GeBiSbTe₄, neutral Te-site vacancy (V_Te) (next to 3 Ge) in a sheet, 28-atom host supercell, chemical potentials taken from the elemental phases
functional: PET-OMat-S (machine-learned potential)
formation energy E_f: 1.23 eV

SnSiO4 (P-421m), neutral Sn-on-Si antisite, 24-atom cell, from the pure elements
functional: LDA
remark: doubtful: it includes the strain energy of another functional's geometry
formation energy E_f: 4.07 eV

ordered Pd₃Zn₀.₅Hg₀.₅ (#187), neutral Zn-on-Pd antisite (Zn_Pd) (site 2 of 2), 24-atom host supercell, chemical potentials taken from the elemental phases
functional: LDA
formation energy E_f: -0.92 eV

InGaAlAs3 (P3m1), neutral Al vacancy, 24-atom cell, from the pure elements
functional: r2SCAN
remark: doubtful: it includes the strain energy of another functional's geometry
formation energy E_f: 4.11 eV

4H-zinc sulfide (#186), neutral Zn-site vacancy (V_Zn) (site 2 of 2), zinc-rich, 32 atoms/cell
functional: PBE
formation energy E_f: 4.02 eV

ordered AlP₀.₇₅As₀.₂₅ (#160), neutral Al self-interstitial (Alᵢ), 48-atom host supercell, chemical potentials taken from the elemental phases
functional: PET-OMat-S (machine-learned potential)
formation energy E_f: 3.19 eV

alpha-magnesium, neutral H interstitial (Hᵢ), 36-atom host supercell, chemical potentials taken from the elemental phases
functional: PBE
formation energy E_f: 0.11 eV

ordered Ge₁.₅Si₁.₅N₄ (#6), neutral Si-site vacancy (V_Si) (site 3 of 3), 28-atom host supercell, chemical potentials taken from the elemental phases
functional: rSCAN
remark: doubtful: it includes the strain energy of another functional's geometry
formation energy E_f: 11.65 eV

In2Al2N3P (Cm), neutral P vacancy, 32-atom cell, from the pure elements
functional: PBEsol
formation energy E_f: 2.17 eV

ordered GeS₀.₂₅Te₀.₇₅ (#8), neutral H interstitial (Hᵢ), 32-atom host supercell, chemical potentials taken from the elemental phases
functional: rev-vdW-DF2
remark: doubtful: it includes the strain energy of another functional's geometry
formation energy E_f: 1.16 eV

ThAl4C4 (I4/m), neutral C vacancy, 27-atom cell, from the pure elements
functional: PBEsol
formation energy E_f: 1.00 eV

perovskite KMgF3 (Pm-3m), neutral K vacancy, 40-atom cell, from the pure elements
functional: r²SCAN+rVV10
formation energy E_f: 7.53 eV

LiTiO2 (I41/amd), neutral Li vacancy, 32-atom cell, from the pure elements
functional: r2SCAN
remark: doubtful: it includes the strain energy of another functional's geometry
formation energy E_f: 1.63 eV

tetragonal hafnium dihydride, neutral Hf self-interstitial (Hfᵢ), hydrogen-rich, 24 atoms/cell
functional: PBE
remark: doubtful: it includes the strain energy of another functional's geometry
formation energy E_f: 10.66 eV

In₂Ga₃AlAs₆ (#1), neutral As-on-In antisite (As_In) (site 2 of 2), 24-atom host supercell, chemical potentials taken from the elemental phases
functional: PBEsol
formation energy E_f: 1.51 eV

Hf₃S₂Se₃Te (#156), neutral Li interstitial (Liᵢ), 36-atom host supercell, chemical potentials taken from the elemental phases
functional: PBE+D3(BJ)
formation energy E_f: -1.65 eV

Bi3SbTe6, neutral Sb-on-Te antisite (site 1 of 6) in a sheet, 20-atom cell, from the pure elements
functional: PET-OMat-S (machine-learned potential)
formation energy E_f: 0.99 eV

Ga4Al2N5P (P3m1), neutral Ga vacancy (site 4 of 4), 36-atom cell, from the pure elements
functional: PBEsol
remark: doubtful: it includes the strain energy of another functional's geometry
formation energy E_f: 5.89 eV

nickel monoaluminide (NiAl) (#166), neutral Al-site vacancy (V_Al), nickel-rich, 32 atoms/cell
functional: MACE-MPA-0 (machine-learned potential)
formation energy E_f: 0.83 eV

K₂BaSi₄ (#46), neutral Ba-site vacancy (V_Ba) (16-fold site), 28-atom host supercell, chemical potentials taken from the elemental phases
functional: PBE
formation energy E_f: 2.63 eV

MoSeTe (#8), neutral Mo-site vacancy (V_Mo) (next to 1 Se and 5 Te), 24-atom host supercell, chemical potentials taken from the elemental phases
functional: r²SCAN+rVV10
formation energy E_f: 3.34 eV

Si5C3Ge2 (C2), neutral C-on-Ge antisite, 30-atom cell, from the pure elements
functional: PBEsol
formation energy E_f: 0.08 eV

GaAl₃As₃Sb (#160), neutral As-on-Ga antisite (As_Ga), 32-atom host supercell, chemical potentials taken from the elemental phases
functional: PET-MAD-S 1.6 (machine-learned potential)
formation energy E_f: 1.84 eV

TaMoSe4 (P-6m2), neutral Se-on-Ta antisite, 24-atom cell, from the pure elements
functional: rev-vdW-DF2
remark: doubtful: it includes the strain energy of another functional's geometry
formation energy E_f: 3.87 eV

TiNbSi4 (Amm2), neutral Si vacancy (site 2 of 4), 30-atom cell, from the pure elements
functional: r2SCAN
formation energy E_f: -0.36 eV

ordered Zr₀.₂₅Ti₀.₇₅Si (#6), neutral Si-site vacancy (V_Si) (site 2 of 4), 32-atom host supercell, chemical potentials taken from the elemental phases
functional: PET-MAD-S 1.6 (machine-learned potential)
formation energy E_f: 2.27 eV

B20 AlPt, neutral Pt-site vacancy (V_Pt), platinum-rich, 32 atoms/cell
functional: PBEsol
formation energy E_f: 2.20 eV

Ag₃Au₅ (#139), neutral Ag-site vacancy (V_Ag) (next to 4 Ag and 8 Au), gold-rich, 32 atoms/cell
functional: SevenNet-0 (machine-learned potential)
formation energy E_f: 0.29 eV

Ga3Al5Sb8 (Cm), neutral Al-on-Sb antisite (site 6 of 6), 32-atom cell, from the pure elements
functional: revPBE+D3(BJ)
remark: doubtful: it includes the strain energy of another functional's geometry
formation energy E_f: 1.90 eV

Mg₃GaAlO₆ (#160), neutral Al self-interstitial (Alᵢ), 44-atom host supercell, chemical potentials taken from the elemental phases
functional: SevenNet-0+D3(BJ) (machine-learned potential)
formation energy E_f: 1.61 eV

indium antimonide-I, neutral In-site vacancy (V_In), antimony-rich, 32 atoms/cell
functional: PBE
formation energy E_f: 2.12 eV

rutile germanium dioxide (#136), neutral O-site vacancy (V_O), germanium-rich, 48 atoms/cell
functional: PBE
remark: doubtful: it includes the strain energy of another functional's geometry
formation energy E_f: 1.94 eV